PBEsol run on tetragonal silver copper vanadium telluride Ag2CuVTe4 (P-42m) finished: lowest optical phonon at the zone centre (negative if imaginary) = 38.74 cm⁻¹
LDA run on tetragonal Bi2O2Se (bismuth oxyselenide) (I4/mmm) finished: calculated smallest direct gap = 1.411 eV
PBEsol run on W2IrRh (P4/mmm) finished: volume = 14.6 Å³/atom
HSE06 run on tetragonal Ti-Co compound Ti5Co (P4/mmm) finished: density of states within about 0.2 eV of the Fermi level = 0.775 states/eV per atom, largest spin moment on one atom = 1.627 μB
HSE06 run on monoclinic Tl3In2Cl2Br3 (Cm), (001)-plane biaxial strain: -1.2% finished: lattice constant a = 15.38 Å, lattice constant b = 4.639 Å, lattice constant c = 11.66 Å, density = 5.300 g/cm³, mean distance to the nearest neighbour = 3.273 Å, shortest distance from In to its first shell of neighbours = 3.228 Å
r2SCAN run on tetragonal lanthanum platinum germanide LaPtGe3 (I4mm), +3% [001] uniaxial strain finished: lowest optical phonon at the zone centre (negative if imaginary) = 75.51 cm⁻¹
LDA run on cubic Ti-Ir-Zn compound TiIrZn2 (F-43m) finished: formation energy = -0.42 eV/atom
LC-ωPBE run on monoclinic Na2PbGeSe4 (Cm), (010)-plane biaxial strain: +0.75% finished: calculated smallest direct gap = 6.827 eV
HSE06 run on rhombohedral ordered Sn0.4Ge0.6S0.4Se0.6 (R3m) (remark: doubtful: the gap is so narrow that the bands may be inverted) finished: electron effective mass = 0.27 m_e
r2SCAN run on CaSnO3 (Cmcm), +2% uniaxial strain along [100] finished: energy relative to the unstrained cell = 5.062 meV/atom, uniaxial stress, positive in tension = 6.583 GPa
r2SCAN+rVV10 run on monoclinic ordered SrGe2Te2.5S0.5 (C2/m) (remark: doubtful) finished: electron effective mass = 0.13 m_e
MACE-MPA-0 (machine-learned potential) run on tetragonal Zr-Ir-Ga compound ZrIr2Ga (I4/mmm) (remark: without LO-TO splitting) finished: highest zone-center phonon = 210 cm-1